First-principles data

Task: estimate the r²SCAN+rVV10 result for the band of the symmetric W-F stretch of F bonded to W (one mode per cell) at the reacting site after the step WF6 → WF5* + F* on Ru(0001), with a quarter layer of O in hcp hollows (2×2) (1.0 nm² cell) (remark: such values missed their lab check in r2SCAN+rVV10; the product may have lower forms).
Answer: ν̃_harm 733 cm^-1

Task: estimate the DFT (PBEsol) result for the band of the O-C stretch of CH2 bonded to C and O (mixed with the skeletal bend at CH2 bonded to C and O; rock of CH2 bonded to C and O; the lower in wavenumber of 2 such; one mode per cell) at the reacting site after the step O-HfCl3* + glycol → O-HfCl2(OCH2CH2OH)* + HCl (earlier: HfCl4 binds at O-H and loses Cl as HCl) on hydroxylated α-cristobalite SiO2(101) (single silanols, 4.9 OH/nm²) (1.6 nm² surface cell) (remark: such values missed their lab check in r2SCAN+rVV10; another conformer than in r2SCAN+rVV10; the product may have lower forms).
Answer: ν̃_harm 1017 cm^-1

Q: What does r2SCAN meta-GGA give for B on Ga's site next to interstitial Be in wurtzite GaN (P63mc) (charge +2, Cs symmetry, local vibrational mode: the highest of 13, mainly a stretch of N-B)?
A: The ν_harm is 1122 cm^-1, the harmonic LVM frequency for ¹⁰B instead of ¹¹B at the defect B site is 1159 cm^-1 and the harmonic frequency ω with nitrogen-15 substituted for one nitrogen-14 atom at a distance of 1.46 Å from the defect's boron is 1114 cm^-1.

Q: What does PBEsol at r²SCAN's lattice give for the oxygen–gallium complex (OAs–GaAs) in zinc-blende gallium(III) arsenide (charge +1, C1 symmetry, local vibrational mode: the highest of 2) (remark: the ground state's spin is unsure; the cell may be too small)?
A: The harmonic mode frequency ω (64-site supercell, Brillouin zone sampled at one point) is 438 cm^-1.